| crystal | symmetry | system | theory | remark | result |
|---|---|---|---|---|---|
| clean Ge(001) 2×1 | - | reaction Ge2H6(g) → Ge2H5* + H* (dissociative adsorption; Ge2H5 goes to the Sn atom and H to the Ge atom) at neighbouring atoms of two dimers in one row (bare Ge and bare Sn), 2.56 nm² surface cell | transition-state theory on r2SCAN+rVV10 | this method missed its lab check on barriers | base-10 logarithm of the per-site rate (s⁻¹, per free site) of barrier crossing from the gas at 1 Torr and 300 °C 1.1; base-10 logarithm of the per-site rate (s⁻¹, per free site) of barrier crossing from the gas at 1 Torr and 400 °C 1.2; base-10 logarithm of the per-site rate (s⁻¹, per free site) of barrier crossing from the gas at 1 Torr and 500 °C 1.3; log10 of the rate constant in s⁻¹ from the adsorbed state at 300 °C 7.5; log10 of the rate constant in s⁻¹ from the adsorbed state at 400 °C 8.2; log10 of the rate constant in s⁻¹ from the adsorbed state at 500 °C 8.7 |
| Si(100)-(2×1) with two F atoms per dimer, one at each end | - | C atom (in C6H15O3Si; bonded to 3 H and C; one of 3 alike) of reacted Si(OEt)4 (split into C6H15FO3Si (with F from the slab, with no bond to the surface) and C2H5O (on Si)), θ = 0.85 nm⁻² | r2SCAN ΔSCF on r2SCAN+rVV10 geometries | its lab check passed, but had no case like this; other products may be lower | C 1s core ionization energy (relative to the vacuum level of the surface with no adsorbate, calibrated using one experimental peak) 290.26 eV |
| reaction HCOOH* → HCO* + OH* on Ru(0001) precovered with 1.3 chd per nm² | - | 1.59 nm² cell, chd: 1,3-cyclohexadiene | harmonic transition-state theory on r2SCAN+rVV10//rev-vdW-DF2 | the same calculation in rev-vdW-DF2 missed its lab check on clean surfaces' barriers; an adsorbed state may be short-lived; the search may have missed a lower arrangement of the layer | log10 of the site-normalized backward rate constant in s⁻¹ at unit coverages, 300 °C 4.4 |
| 5-atom niobium nucleus on the clean monoclinic HfO$_2$(-111) surface | - | lowest-energy structure found, unreacted with the surface | r2SCAN+rVV10 | this method missed its lab check | formation energy per metal atom (reference: bulk metal) 1.95 eV; per-atom atomization energy of the supported cluster, to free atoms and the bare surface 4.81 eV; E$_{frag}$ (3 + 2 atoms, fragments adsorbed) 2.47 eV |
| beta-Ga2O3 | C2/m | Hf on Ga's site next to N on O's site, charge 0, on the O site with 4 Ga at 1.87 to 2.07 Å and the Ga site with 6 O at 1.94 to 2.07 Å, atom: Ga with 5 O at 1.93 to 2.26 Å and 1 N at 1.95 Å, 1.9 Å from the defect | r2SCAN | - | QTAIM atomic charge of Ga in the ground state 1.93 e; Ga Bader charge variation ΔQ with respect to the perfect lattice -0.07 e |
| the transition state of the gas-phase oxidative addition Ir(hfac)(CO)2 + H2O → IrH(hfac)(OH)(CO)2 | - | singlet path; hfac: hexafluoroacetylacetonate | ωB97X-D3(BJ) | - | distance between the O and H atoms of the bond being broken 1.38 angstrom; Mayer bond index of the breaking O···H bond 0.38; forming Ir–O bond length 2.07 angstrom; Mayer bond order of the forming Ir-O bond 0.59; forming Ir–H bond length 1.65 angstrom; Mayer bond order of the forming Ir-H bond 0.60 |
| Ge (Fd-3m) with Zn on 1.56% of the Ge sites (6.8×10²⁰ cm⁻³) | - | periodic array of neutral dopants, at the undoped r2SCAN lattice, no spin-orbit coupling, conduction band edge taken at L | HSE06 on r2SCAN geometries | this method missed its lab check; the band edge that is followed isn't the host's outermost in this method | calculated ΔE$_g$ on doping (host-like band edges) -0.161 eV |
| 4H-SiC | P63mc | F on C's site next to vanadium (V, which isn't a vacancy) on Si's site, 4H polytype, charge -1, spin 3/2, on the hexagonal site of Si and the quasi-cubic site of C, about Cs symmetry, nucleus: V with 1 F at 1.97 Å and 3 C at 2.04 to 2.13 Å, part of the defect and with the most spin | r2SCAN on HSE06 geometries | transition-metal guests' couplings missed their lab check; the orbital term is left out, and may be large | ⁵¹V isotropic HFCC -4.84 MHz; ⁵¹V anisotropic hyperfine coupling constant b (A$_∥$ = A$_{iso}$ + 2b) 32.2 MHz |
| beta-Si3N4 | P63/m | O on N's site next to a vacancy of N, on the N site with 3 Si neighbours at a mean 1.73 Å and the N site with 3 Si neighbours at a mean 1.74 Å, net spin 1 μB at charge +1 and 0 μB at charge 0 | HSE06 | one charge is never the lowest (negative U) | generalised configuration coordinate offset ΔQ between the +1 and 0 charge states 1.70 amu^½ Å; max. atomic displacement, +1/0 0.18 angstrom |
| amorphous ternary oxide containing indium and gallium in a mole ratio of 1 to 2 | - | Ga atom (bonded to 5 O at 1.91 to 2.13 Å), undefected host, quenched structure no. 7 | LAK on r2SCAN geometries | such values missed their lab check; a learned potential made the glass; the sign means little, as η is near 1 | C_Q(⁷¹Ga) 16.1 MHz |
| the reaction CF3CHO* → CF3CO* + H* on Ir(111) precovered with 2.9 I per nm² | - | 1.03 nm² cell | RPBE//rev-vdW-DF2 | not checked against measurements | ΔE$_{rxn}$ (species adsorbed separately) -0.42 eV |
| amorphous In-Zn oxide (In:Zn = 5:1) | - | O atom (bonded to 3 In and 1 Zn; 3.48 Å from the defect) at interstitial H (charge -1; as a hydroxyl; nearest metals Zn at 2.4 Å, Zn at 2.4 Å, Zn at 2.5 Å, In at 2.5 Å and In at 3.1 Å) | r2SCAN | not checked against measurements; a learned potential made the glass; metals trap two of the electrons, and in HSE06 such forms are almost never as stable as charge +1; includes a lasting rearrangement of the glass; without the cell's charged background, about 0.2 eV higher per unit of positive charge; with the core hole its sign may differ | initial-state O 1s core-level binding energy shift relative to the O average in the defect-free film 0.15 eV; O 1s binding energy shift without final-state effects, relative to the same atom in the absence of the defect -0.16 eV |
| a-InGaZnO (In:Ga:Zn = 2:1:3) | - | In atom (bonded to 6 O; 3.73 Å from the defect) at interstitial H (charge +1; as a hydroxyl; nearest metals Ga at 2.4 Å, In at 2.5 Å, Zn at 2.6 Å, Zn at 2.7 Å and In at 3.2 Å) | LAK on r2SCAN geometries | such values missed their lab check, which had only other elements; a learned potential made the glass; includes a lasting rearrangement of the glass | ¹¹⁵In C_Q 112 MHz |
| IrAl (CsCl prototype), Σ5 (310)[001] symmetric tilt GB, Co on Al site | - | A = 0.85 nm² per solute | PBEsol | not checked against measurements | change in Griffith work of interfacial separation per solute atom (Rice-Wang, negative if embrittling), solute at the energetically preferred site on either fracture surface 0.80 eV |
| ordered Hf$_{0.5}$Zr$_{0.5}$O$_2$ | Pc, #7 | (N$_{\mathrm{O}}$–Sc$_{\mathrm{Hf}}$) defect complex, polar orthorhombic phase, Hf and Zr in alternate (001) planes, charge +3, spin 1/2, on the O site with 2 Hf and 1 Zr at a mean 2.11 Å, about C1 symmetry, nucleus: O with 2 Hf at 2.12 to 2.21 Å and 2 Zr at 2.14 to 2.30 Å, 2.53 Å from the atom with the most spin | DD-PBE0 on HSE06 geometries | - | a$_{iso}$(¹⁷O) -5.31 MHz; ¹⁷O dipolar hyperfine coupling T (A∥ = a$_{iso}$ + 2T) -3.28 MHz; e²qQ/h for ¹⁷O -1.33 MHz; spin density integrated over the atom's Voronoi cell 0.018 electrons |
| α-cristobalite SiO$_2$(101) slab with 4.9 Si-bound CH$_3$ per nm² of surface | - | surface C atom (bonded to 3 H, and to O of the adsorbate; 3.1 Å above the adsorbate-free surface's top heavy atom) beside reacted RuO4 (turned into CH3O4Ru (with CH3 from the slab, on Si)), θ = 0.61 nm⁻² | r2SCAN+rVV10 | other products may be lower | shortest C–H bond length 1.09 angstrom; length of the longest carbon–hydrogen bond 1.10 angstrom; d(C–O_ads) 1.42 angstrom |